Simulation summary

Ba3Cr2SbO9 [Ama2] by hybrid DFT (HSE06) => calculated band gap Eg 1.0 eV
La3Rh2Zn2Si4 [Immm] by DFT (r2SCAN) => total magnetic moment per atom 0.0 μ_B/atom